First-principles data

amorphous InGaZnO4 (cooled at 270 K/ps), In atom (bonded to 5 O; 2.57 Å from the defect) at interstitial H (charge +1; as a hydroxyl; nearest metals In at 2.6 Å, In at 2.7 Å, In at 2.8 Å, Ga at 2.8 Å and Zn at 2.9 Å) | LAK on r2SCAN geometries (remark: such values missed their lab check, which had only other elements; a learned potential made the glass; includes a lasting rearrangement of the glass) | C_Q (e²qQ/h) of ¹¹⁵In: -161 MHz